Within r2SCAN+rVV10, the band of the skeletal bend at CH bonded to two C and Ru (mixed with the antisymmetric Ru-C stretch of CH bonded to two C and Ru; the 3rd highest in wavenumber of 4 such; 2 modes per cell) at the reacting site after the step RuCp2 → C10H9Ru* + H* (RuCp2 dissociates at a C-H bond of a ring) on pristine Ru(0001) slab (1.0 nm² supercell) (remark: the product may have lower forms) is found to have a band composition (share of the assigned motion) of 58 %.
Within r2SCAN+rVV10, the band of the antisymmetric Si-C stretch of C bonded to four Si (mixed with the rock of SiH3 bonded to Si; rock of SiH2 bonded to C and Si; the lower in wavenumber of 2 such; one mode per cell) at the reacting site after the step Si2H6(g) → Si2H5* + H* (at the two atoms of one dimer (bare Si and bare C)) on clean (2 × 1) Si(001) surface (2.4 nm² supercell) (remark: the product may have lower forms; less sure, as it couples to atoms that were held) is found to have a band composition (share of the assigned motion) of 26 %.
The band of the skeletal bend at Si bonded to two C, N and O (2 modes per cell) at the reacting site after the step O-H* + SiMe2(NMe2)2 → O-SiMe2(NMe2)* + HNMe2 on OH-covered monoclinic HfO2(-111) (2.3 terminal OH nm⁻², 2.3 bridging OH nm⁻²) (1.3 nm² supercell) was studied in r2SCAN+rVV10 (remark: the product may have lower forms; less sure, as it couples to atoms that were held), where its band composition (share of the assigned motion) equals 36 %.
Within r2SCAN+rVV10, the band of the Hf-O stretch of OH bonded to Hf (mixed with the motion of the slab's own bonds; the highest in wavenumber of 3 such; one mode per cell) at the reacting site before the step Hf-O-H* + ZnEt2 → Hf-O-ZnEt* + C2H6 (earlier: HfCl4 binds at O-H and loses Cl as HCl, then H2O replaces the grafted group's Cl with OH, releasing HCl (three times)) on (101) surface of α-cristobalite SiO2 with 4.9 Q³ silanols/nm² (1.6 nm² supercell) (remark: less sure, as it couples to atoms that were held) is found to have a band composition (share of the assigned motion) of 75 %.
The band of the skeletal bend at CH bonded to two C and Ir (the 2nd highest in wavenumber of 3 such; 2 modes per cell) at the reacting site before the step C5H5* + H* → CpH (earlier: CpH dissociates at a bond to H) on bare Ir(111) (1.0 nm² cell) was studied in r2SCAN+rVV10, where its band composition (share of the assigned motion) equals 74 %.
The band of the skeletal bend at N bonded to two C and Si (mixed with the skeletal bend at Si bonded to two C, N and O; one mode per cell) at the reacting site before the step O-H* + O-SiMe2(NMe2)* → (O)2SiMe2* + HNMe2 (earlier: SiMe2(NMe2)2 binds at O-H and loses NMe2 as HNMe2) on a-InGaZnO4 terminated by OH at an areal density of 6.9 nm⁻² (1.2 nm² supercell) was studied in r2SCAN+rVV10 (remark: one small patch, and a learned potential made the glass), where its band composition (share of the assigned motion) equals 31 %.
The band of the skeletal bend at C bonded to two C, Co and N (the 3rd highest in wavenumber of 3 such; one mode per cell) at the reacting site after the step aniline → NHPh* + H* (aniline dissociates at a bond to H) on pristine Co(0001) slab (0.8 nm² supercell) was studied in r2SCAN+rVV10 (remark: the product may have lower forms), where its band composition (share of the assigned motion) equals 29 %.
The band of the bend of OH bonded to two Al (the 3rd highest in wavenumber of 4 such; one mode per cell) at the reacting site after the step O-H* + Si(nPr)Cl3 → O-Si(nPr)Cl2* + HCl on hydroxylated α-Al2O3(0001), with 15.3 bridging OH per nm² (1.4 nm² cell) was studied in r2SCAN+rVV10 (remark: the product may have lower forms), where its band composition (share of the assigned motion) equals 74 %.